formula  space group  theory  remark  result  experiment
WCoSmNaO$_{6}$  P2$_{1}$  r2SCAN+U  4f levels left out  calculated direct gap E$_{g}$^dir 2.92 eV; calculated energy gap including spin-orbit interaction 2.75 eV  -
CoRbCsBr$_{4}$  P2$_{1}$/m  HSE06  -  calculated direct gap E$_{g}$^dir 4.24 eV  -
Ba$_{2}$CoP$_{2}$O$_{8}$  P2$_{1}$/c  r2SCAN+U  -  calculated direct gap E$_{g}$^dir 3.77 eV  -
TiFeTl$_{2}$O$_{6}$  R3  HSE06  -  calculated direct gap E$_{g}$^dir 0.93 eV  -
tin(II) phenylphosphonate (C$_{6}$H$_{5}$O$_{3}$PSn)  Cc  r2SCAN+rVV10  -  calculated direct gap E$_{g}$^dir 3.84 eV; calculated energy gap including spin-orbit interaction 3.81 eV  -
NaGd(NH2)4  C2/c  HSE06  -  calculated direct gap E$_{g}$^dir 4.40 eV  -
calcium lanthanum sulphide (CaLa$_{2}$S$_{4}$)  Pnma  HSE06  -  calculated direct gap E$_{g}$^dir 2.62 eV; calculated energy gap including spin-orbit interaction 2.61 eV  CaLa2S4 (Th3P4 type, I-43d): band gap = 2.7 eV (powder)
C$_{9}$H$_{10}$CeNO$_{12}$  P-1  HSE06  -  calculated direct gap E$_{g}$^dir 2.51 eV  -
AlYbLiCl$_{6}$  P-31c  HSE06  -  calculated direct gap E$_{g}$^dir 3.39 eV; calculated energy gap including spin-orbit interaction 2.75 eV; calculated smallest same-k valence-to-conduction gap with SOC 2.75 eV  -
AgMg$_{3}$C$_{4}$O$_{12}$  C2  HSE06  -  calculated direct gap E$_{g}$^dir 1.49 eV  -
K2ZnBr4  P21  r2SCAN+rVV10  -  calculated direct gap E$_{g}$^dir 4.34 eV  -
PbSrLi$_{2}$O$_{4}$  I-42m  HSE06  -  calculated direct gap E$_{g}$^dir 3.09 eV; calculated energy gap including spin-orbit interaction 3.08 eV; calculated smallest same-k valence-to-conduction gap with SOC 3.08 eV  -
BiSrO$_{2}$F  P2$_{1}$/m  r2SCAN  -  calculated direct gap E$_{g}$^dir 3.60 eV; calculated energy gap including spin-orbit interaction 3.01 eV  -
PtCeSb  F-43m  HSE06  -  calculated direct gap E$_{g}$^dir 1.03 eV  -
NpCaF$_{6}$  Fm-3m  HSE06  -  calculated direct gap E$_{g}$^dir 4.26 eV  -
C15H11NO2  P21  HSE06  -  calculated direct gap E$_{g}$^dir 2.83 eV; calculated energy gap including spin-orbit interaction 2.74 eV  -